DFT results

Calculations on Ti on the Hf site (next to 6 C) in Hf$_{4}$C$_{3}$N in Pm$\bar{3}$m, cubic (substituted fraction x = 1/16) with PET-OMat-S (machine-learned potential) yield an energy of substitution of 0.4 eV. Calculations on Pb on the Al site in AlBN$_{2}$ in P3m1, trigonal (substituted fraction x = 1/9) with vdW-DF-C09 (remark: doubtful: it includes the strain energy of another functional's geometry) yield an energy of substitution of 9.1 eV. With DFT (PBEsol), we obtain for Ge substituting for Al in Al in I4/mmm (1 in 36) an energy of substitution of 0.3 eV. Calculations on Sn on the P site (next to 3 Al and 1 Ga) in AlGaP$_{2}$ in P3m1, trigonal (substituted fraction x = 1/18) with DFT-LDA (remark: doubtful: it includes the strain energy of another functional's geometry) yield an energy of substitution of 2.8 eV. Calculations on F on the O site (next to 3 Cd and 1 Sn) in inverse spinel SnCd$_{2}$O$_{4}$ in Imma, orthorhombic (substituted fraction x = 1/16) with DFT (PBE) yield an energy of substitution of -1.0 eV. Calculations on Te on the As site in a sheet of WAsBr (in-plane biaxial strain ε = +2%, substitution fraction 1/12) with DFT (PBEsol) yield an energy of substitution of -0.1 eV. With DFT (PBEsol), we obtain for Ti on the Y site in Y$_{2}$MgS$_{4}$ in I4$_{1}$/amd, tetragonal (substituted fraction x = 1/8) an energy of substitution of 2.3 eV. With DFT (r2SCAN), we obtain for S on the Se site (site 1 of 2) in α-AuSe (substituted fraction x = 1/12) (remark: doubtful: it includes the strain energy of another functional's geometry) an energy of substitution of 0.0 eV. With DFT (r2SCAN), we obtain for Sb on the Ge site in SiGe in P$\bar{6}$m2, hexagonal (+0.8% (0001) epitaxial strain, dopant fraction 1/18) an energy of substitution of 1.0 eV. Calculations on Co on the Ru site (next to 1 Ge, 6 Ru and 6 Si) in Ru$_{4}$GeSi$_{3}$ in R3, rhombohedral (substituted fraction x = 1/16) with DFT (PBEsol) yield an energy of substitution of 0.4 eV. Calculations on Cl substituting for Se in Pt2S2SeTe in P3m1 (1 in 4) with PET-OMAD-S (machine-learned potential) (remark: doubtful: it includes the strain energy of another functional's geometry) yield an energy of substitution of 0.6 eV. With DFT (PBE), we obtain for Sb on the Sn site in CoSnO$_{2}$ in R$\bar{3}$m, rhombohedral (substituted fraction x = 1/7) (remark: doubtful: it includes the strain energy of another functional's geometry) an energy of substitution of 0.6 eV. With MACE-MPA-0+D3(BJ) (machine-learned potential), we obtain for Ge on the Si site (site 2 of 2) in alpha-Si$_{3}$N$_{4}$ (substituted fraction x = 1/12) an energy of substitution of 2.7 eV. Calculations on S substituting for Br in a sheet of NiBr2 (1 in 24) with DFT (PBEsol) yield an energy of substitution of 1.0 eV. Calculations on V substituting for Pb in TiPbS2Se2 in P3m1 (1 in 4) with MACE-MPA-0 (machine-learned potential) (remark: doubtful: it includes the strain energy of another functional's geometry) yield an energy of substitution of -2.9 eV. Calculations on Ni on the Ag site in In$_{3}$Ag in P6$_{3}$/mmc, hexagonal (substituted fraction x = 1/6) with PET-OMat-S (machine-learned potential) yield an energy of substitution of 0.3 eV. With r2SCAN+D3(BJ)-ATM+SOC, we obtain for La substituting for Mg (site 2 of 2) in Mg2CdZn3O6 in Cm (1 in 6) (remark: doubtful: it includes the strain energy of another functional's geometry) an energy of substitution of -0.1 eV. Calculations on Sb on the Sn site (next to 4 Sn) in Sn$_{5}$Ge$_{3}$Si$_{2}$ in Cm, monoclinic (substituted fraction x = 1/15) with DFT (r2SCAN) yield an energy of substitution of 0.3 eV. Calculations on Ag on the Au site in AuSbTe$_{2}$ in R3m, rhombohedral (substituted fraction x = 1/7) with PET-OMat-S (machine-learned potential) (remark: doubtful: it includes the strain energy of another functional's geometry) yield an energy of substitution of 0.3 eV. With SevenNet-0 (machine-learned potential), we obtain for Sb substituting for Cd in CdS in P-3m1 (1 in 18) an energy of substitution of 0.9 eV. With DFT (PBE), we obtain for In substituting for Sn in a sheet of ZrSnSe4 (1 in 6) (remark: doubtful: it includes the strain energy of another functional's geometry) an energy of substitution of 0.0 eV. With DFT (PBEsol), we obtain for Ga on the Sn site (next to 1 Ge and 3 Si) in Sn$_{2}$GeSi in R3m, rhombohedral (substituted fraction x = 1/14) (remark: doubtful) an energy of substitution of 0.0 eV. Calculations on Au on the Hg site in HgCu$_{3}$C in R$\bar{3}$m, rhombohedral (substituted fraction x = 1/7) with DFT (PBE) yield an energy of substitution of -0.5 eV. Calculations on P on the Se site in Sn$_{2}$S$_{3}$Se in Ima2, orthorhombic (substituted fraction x = 1/4) with PET-OMat-S (machine-learned potential) yield an energy of substitution of 1.6 eV.